Simulation summary

- rhombohedral Bi2Se3 (R-3m), interstitial N: r²SCAN+rVV10 Bader charge of the N atom in charge state +2 -1.18 e, Bader charge of the N atom in charge state -1 -1.27 e
- polar orthorhombic (Pca21) HfO2 with Ba on 6.25% of the cation sites and compensating vacancies on 3.12% of the O sites, (111) film, 0% biaxial strain, one Hf30Ba2O62 SQS: DFT-PBEsol (remark: not checked against measurements) a 5.274 Å, b 5.014 Å, unit-cell parameter c 5.100 Å
- 2H-phase MoSe2 (P63/mmc) with 6.25% substitution of I for Se (dopant density 2.0×10²¹ cm⁻³), bulk layered host at its undoped r2SCAN+rVV10 lattice constants, regularly spaced neutral dopants, without spin-orbit effects: r²SCAN on r²SCAN+rVV10 geometries (remark: not checked against measurements) conduction band edge shift ΔE_c on doping (lowest split level) -0.376 eV, Bloch spectral weight of the lowest-lying level of the split CB edge 31 %, doping-induced energy shift of the second level from the bottom of the split CB edge manifold -0.103 eV, fraction of conduction-band-edge spectral weight in the second lowest of the split levels 50 %
- MoCl5 adsorbed on Al-precovered Mo(321) with 5.4 Al atoms per nm², periodic surface cell of 1.11 square nanometres: optB88-vdW//rev-vdW-DF2 (remark: the same calculation in rev-vdW-DF2 missed its lab check on clean surfaces; it may split as it lands; an adsorbed state may be short-lived; the clean surface was searched harder than the layer) coverage-induced change in adsorption energy from the clean surface (positive if weaker) 2.01 eV
- alpha-quartz SiO2 (P3221), S-Ge pair (S_O–Ge_Si), charge +1, spin 1/2, about C1 symmetry, nucleus: O with 2 Si at 1.62 to 1.63 Å, 3.04 Å from the atom with the most spin: DD-PBE0 on HSE06 geometries isotropic part of the ¹⁷O hyperfine tensor -12.2 MHz, ¹⁷O dipolar hyperfine coupling T (A∥ = a_iso + 2T) -3.66 MHz, ¹⁷O NQCC -5.42 MHz, net unpaired spin inside the atomic Voronoi polyhedron 0.024 electrons
- Ni(CH2CHCH2)Cp adsorbed on Al/Ni-terminated NiAl(110) precovered with 3.0 (Cp) per nm², periodic surface cell of 1.64 square nanometres: r²SCAN+rVV10//rev-vdW-DF2 (remark: the same calculation in rev-vdW-DF2 missed its lab check on clean surfaces; the clean surface's cell may differ in width) coverage-induced change in adsorption energy from the clean surface (positive if weaker) 0.06 eV
- bare Cu(111), band of the in-plane vibration of H bonded to three Cu (2 modes per cell) at the reacting site after the step EtSH → SEt* + H* (EtSH dissociates at a bond to H), 0.9 nm² cell: DFT-PBEsol (remark: not checked against measurements; the product may have lower forms) infrared intensity I_⊥ (per cell, field perpendicular to the surface plane) 0.1 km/mol
- near-interface Si dangling bond with three N back-bonds at Si3N4/GaN(1-100), 5.0 angstroms inside the Si3N4 (amorphous) from interface 2: hybrid DFT (HSE06) (remark: one site in one model; one charge is only metastable; this method missed its lab check; includes rebonding) defect level above the GaN VBM for a change of charge from 0 to +1 with atoms frozen in the initial-state geometry 1.98 eV, E(q = +1, geometry of q = 0) − E(q = +1, relaxed geometry) 1.61 eV, configuration-coordinate difference ΔQ between the +1 and 0 charge states 7.3 amu^½ Å
- o-HfO2 (Pca21), Ta-Sc pair (Ta_Hf–Sc_Hf), charge +1, spin 1/2, about C1 symmetry, nucleus: Sc with 7 O at 2.10 to 2.30 Å, part of the defect, 2.15 Å from the atom with the most spin: PBEsol on HSE06 geometries (remark: transition-metal guests' couplings missed their lab check; the electron may be partly the host's own) isotropic component of the ⁴⁵Sc hyperfine interaction -10.5 MHz, (A_∥ − a_iso)/2 for the ⁴⁵Sc nucleus -0.39 MHz
- substitutional Ba on the Al site at the 180° domain wall lying in the (11-20) plane of wurtzite AlN, armchair inversion domain boundary, defect charge state -1, one defect per 107 Å² of wall area, wall kept planar as it moves: r²SCAN on r²SCAN+rVV10 geometries (remark: not checked against measurements) domain-wall motion barrier without the defect, for the same wall area 2.048 eV
- clean Si(001)-2×1, band of the scissor of NH2 bonded to Ge (one mode per cell) at the reacting site after the step NH3(g) → NH2* + H* (at neighbouring atoms of two dimers in one row (bare Ge and bare Ge)), 2.4 nm² cell: r²SCAN+rVV10 (remark: not checked against measurements; the product may have lower forms) infrared intensity I_⊥ (per cell, field perpendicular to the surface plane) 6.3 km/mol
- WCl3(NH2) + Cl⁻ channel of DEA to gaseous WCl4(NH2): CCSD(T)//ωB97X-D3(BJ) (remark: not checked against measurements) 0 K thermochemical threshold energy -0.18 eV
- Al3 Ti1 (I4/mmm), freestanding 2.28 nm (112) film, D0₂₂ structure, 10 atomic layers, 300 K, current along [11-1]: RPBE on rescaled r²SCAN geometries (remark: not checked against measurements; functionals differ widely on its moments) ballistic electrical conductance per unit transverse length 10.6 G₀/nm, Sharvin conductance per unit cross section G_Sh/A 0.355 ×10¹⁵ S/m², ballistic conductance per unit area normalised by its bulk value 0.707, CRTA conductivity divided by the bulk value at identical τ 0.433
- Ir (Fm-3m), freestanding 5.12 nm (111) film, number of atomic layers N = 23: DFT (r2SCAN) optimized spacing between layers 1 and 2, counted from the top surface 2.173 Å, optimized spacing between layers 2 and 3, counted from the top surface 2.211 Å, optimized spacing between layers 3 and 4, counted from the top surface 2.233 Å
- interstitial H near the interface of Al2O3 on 4H-SiC(0001), 5.1 Å into the 4H-SiC from interface 2, the C face, (000-1), of 4H-SiC against Al2O3, bonded to 1 C + 1 Si at charge +1, bonded to 3 Si at charge -1: hybrid DFT (HSE06) (remark: one site in one model; a metastable level; this method missed its lab check; includes rebonding) optical charge-transition level from charge 0 to +1, relative to the 4H-SiC VBM 1.66 eV, E(q = +1, geometry of q = 0) − E(q = +1, relaxed geometry) 0.64 eV, configuration-coordinate difference ΔQ between the +1 and 0 charge states 4.0 amu^½ Å
- amorphous In-Ga oxide (In:Ga = 1:5), O atom (bonded to 3 Ga; to 2 Ga without the defect; 3.90 Å from the defect) at interstitial H (charge -1; as a hydroxyl; nearest metals Ga at 2.2 Å, Ga at 2.3 Å, In at 2.7 Å, Ga at 3.3 Å and Ga at 3.6 Å): DFT (r2SCAN) (remark: not checked against measurements; a learned potential made the glass; the structure isn't a minimum in HSE06; it may ionize in a larger cell; metals trap two of the electrons, and in HSE06 such forms are almost never as stable as charge +1; without the cell's charged background, about 0.2 eV higher per unit of positive charge; with the core hole its sign may differ) O 1s binding energy shift in the initial-state approximation, relative to the O mean in the pristine film -0.47 eV, ΔE_B(O 1s, initial state) with respect to the same site in the defect-free cell 0.53 eV
- transition state 1 of the reaction in which water, aided by H3PO4, splits the Si–O bond of the SiGe cluster model SiH(GeH3)2-OH in aqueous solution, 3 further explicit waters, etchant at 1 mol/L, associative path; at this point: Si-O forms and 2 H transfers: B3LYP-D4/C-PCM Si–O distance to the leaving group 1.831 Å, imaginary frequency (absolute value) 347 cm-1, silicon–oxygen separation along the forming bond 2.254 Å, angle θ between the incipient bond and the bond to the leaving group (LG) 172 deg
- P42/nmc tetragonal HfO2 containing 6.25% calcium and 6.25% tungsten on the metal sites, zero pressure, one Hf28Ca2W2O64 SQS: DFT-PBEsol (remark: the same calculation in r2SCAN+rVV10 missed its lab check; the tetragonal cell is distorted, and is tetragonal only on average) energy relative to the polar orthorhombic Pca2_1 phase 23.7 meV per formula unit
- zinc-blende GaSb (F-43m), Co on Ga's site, charge -1, 3 unpaired electrons, no free-carrier scattering, 1e20 defects/cm³: PBEsol (partly with r²SCAN force constants) + T-matrix and Boltzmann transport (remark: the same calculation in r2SCAN missed its lab check on dopants that give free carriers; the defect's scattering is probably a little low; leaves out scattering by the defect's spin or reorientation; the host's gap nearly or wholly closes in this functional) LTC at 300 K with the defect modelled solely by changes in interatomic force constants 24.1 W m-1 K-1
- amorphous InZnO_x (In/Zn = 1/5), O atom (bonded to 1 In and 3 Zn; 3.14 Å from the defect) at an O vacancy (charge 0; the missing O was bonded to 1 In and 3 Zn; nearest metals Zn at 1.7 Å, In at 1.8 Å, Zn at 2.1 Å, Zn at 2.2 Å and Zn at 3.2 Å): DFT (r2SCAN) (remark: such values missed their lab check; a learned potential made the glass; includes a lasting rearrangement of the glass) ¹⁷O NMR quadrupolar coupling parameter C_Q 3.40 MHz, asymmetry parameter of the nuclear quadrupole interaction 0.13
- rock-salt ZnO with 4.17% Ge substitution and 4.17% compensating cation vacancies (both per cation site), zero pressure, one Zn44Ge2O48 SQS: r²SCAN+rVV10 effective CN of Zn 5.8, average length of bonds to Zn 2.119 Å, effective CN of Ge 5.9, average length of bonds to Ge 1.915 Å, effective CN of O 5.6, average length of bonds to O 2.105 Å
- adlayer of TiCp on Si/Ti-terminated Ti5Si3(0001), periodic surface cell of 1.44 square nanometres: RPBE//rev-vdW-DF2 (remark: not checked against measurements) adlayer formation energy per adsorbate at 2.1/nm², with bulk Ti, gaseous CH4 and gaseous H2 as reference states 4.42 eV, adlayer formation energy per adsorbate at 3.5/nm², with bulk Ti, gaseous CH4 and gaseous H2 as reference states 5.36 eV
- antipolar orthorhombic Pbca HfO2 with cation fractions of 6.25% scandium and 6.25% vanadium, zero pressure, one Hf28Sc2V2O64 SQS: r²SCAN+rVV10 (remark: not checked against measurements) shortest edge length of the pseudo-cubic unit cell 4.963 Å, intermediate pseudocubic lattice parameter 5.029 Å, long-axis lattice parameter of the pseudocubic cell 5.194 Å
- β-Ga2O3, Cd-for-Ga substitution (Cd_Ga), charge state -1, on the octahedral gallium site: hybrid DFT (HSE06) minimum cadmium–oxygen separation r_min 2.15 Å, spring constant for stretching between cadmium and the closest oxygen atom 7.3 eV/Å², distance from Cd to each of its 2nd to 3rd closest O neighbors 2.18 Å, Cd–O stretching force constant for the 2nd to 3rd nearest O atoms 6.5 eV/Å², Cd–O distance (4th nearest O atom) 2.27 Å, Cd–O stretching force constant for the 4th nearest O atom 4.1 eV/Å²
- the reaction MoP(PF3)4* → MoP(PF3)3* + PF3* on Mo/N-terminated β-Mo2N(001): harmonic transition-state theory on optB88-vdW//rev-vdW-DF2 (remark: the same calculation in rev-vdW-DF2 missed its lab check on barriers; a pose with a barely broken bond is lower; the barrier may be too low, as DFT didn't follow the whole path; an earlier saddle may be higher) base-10 logarithm of the forward reaction rate constant in s⁻¹ at 200 °C 12.6, base-10 logarithm of the forward reaction rate constant in s⁻¹ at 300 °C 12.7, base-10 logarithm of the forward reaction rate constant in s⁻¹ at 400 °C 12.7
- amorphous InGaZnO4 of low density (4.75 g/cm³), Zn atom (neighbours O at 1.93, 1.93 and 2.00 Å; H at 1.75 Å; nearest metal Ga at 2.85 Å; 1.75 Å from the defect) at an O vacancy holding one H (charge 0; as H on metal; the missing O was bonded to 3 In; nearest metals In at 1.8 Å, In at 2.0 Å, In at 2.2 Å, Zn at 3.1 Å and Zn at 3.3 Å): DFT (r2SCAN) (remark: not checked against measurements; a learned potential made the glass; it may ionize in a larger cell; the isotropic part lacks core polarization; this form is never the stable one in HSE06) isotropic ⁶⁷Zn hyperfine coupling constant 59.4 MHz, zinc-67 principal hyperfine parameter A of smallest magnitude 54.8 MHz, intermediate-magnitude principal value of the ⁶⁷Zn hyperfine tensor 55.0 MHz, zinc-67 principal hyperfine parameter A of largest magnitude 68.3 MHz
- single Pt adatom on a MoSe2 monolayer, non-reacted adsorption configuration: HSE06+D3(BJ)//r²SCAN+rVV10 (remark: the same calculation in r2SCAN+rVV10 missed its lab check) energy required to remove the adatom from the surface to vacuum as a free atom 2.95 eV
- amorphous In-Ga-Zn oxide (In:Ga:Zn = 4:1:1), O atom (neighbours Ga at 1.89 Å (which has 5 O), In at 2.07 Å (5 O), In at 2.24 Å (5 O)), defect-free, quenched sample 5, 1 eV broadening, energy scale calibrated to ZnO's measured peak: r²SCAN with half a core hole (remark: such values missed their lab check; a learned potential made the glass) O K-edge onset energy (σ = 0.25 Mb) 531.13 eV, E_centroid (O K-edge XAS, 528–548 eV) 538.51 eV, location of the 1st of 5 maxima in the O K-edge absorption cross-section 533.2 eV, photon energy of O K-edge absorption peak 2 of 5 534.4 eV, energy of the 3rd of 5 peaks in the O K-edge XAS spectrum 537.5 eV, X-ray absorption peak energy E_p (O K edge, 4th of 5 peaks) 539.7 eV
- (0001) surface of β-Si3N4 with NH2 and NH coverages of 6.0 and 6.0 nm⁻², N atom (in a molecule with no bond to the surface; bonded to 2 C and Hf; accepting an H bond from N; one of 4 alike) of intact adsorbed Hf(NEtMe)4, adsorbed at a surface density of 0.67 × 10¹⁴ per cm²: r²SCAN on r²SCAN+rVV10 geometries N Bader charge (ground state) -1.31 e, q_Bader(N) with the core hole (hole charge included) -1.20 e, Bader electron gain ΔN of the adsorbate in response to core ionization (overestimates the transferred charge) 0.07, initial-state N 1s CLS range over like atoms (max − min) 0.25 eV
- Ge (Fd-3m) with Se on 3.12% of the Ge sites (1.4×10²¹ cm⁻³), periodic array of neutral dopants, at the undoped r2SCAN lattice, no spin-orbit coupling, conduction band edge taken at L: HSE06 on r²SCAN geometries (remark: not checked against measurements; its carriers are neither clearly free nor bound; the conduction band edge is ill-defined) conduction band edge shift ΔE_c on doping (lowest split level) -0.860 eV, Bloch spectral weight of the lowest-lying level of the split CB edge 20 %, doping-induced energy shift of the second level from the bottom of the split CB edge manifold -0.051 eV, fraction of conduction-band-edge spectral weight in the second lowest of the split levels 74 %
- rutile SnO2 (P42/mnm), Ni-for-Sn substitution (Ni_Sn), charge -2, spin 1, about D2h symmetry, nucleus: Ni with 6 O at 2.08 to 2.09 Å, part of the defect and with the most spin: r²SCAN on HSE06 geometries (remark: not checked against measurements) C_Q(⁶¹Ni) -3.76 MHz
- H/Ge(100)-(2×1) with H-Ge-Ge-H dimers, etch step (*Ge)2(*GeH)Ge• + CH2F2(g) → (*Ge)2(*GeH)GeF + CH2F(g) (the dangling bond taking F from CH2F2), lateral cell size: 1.28 nm²: HSE06-D3(BJ)//r²SCAN+rVV10 with a ωB97M-V cluster correction (remark: not checked against measurements) initial-state adsorption energy E_ad (negative for binding) -0.21 eV, overall reaction energy (isolated reactants to isolated products) 0.42 eV, relative energy of the adsorbed product state (separated reactants = 0) 0.19 eV, E_des of the gaseous product 0.23 eV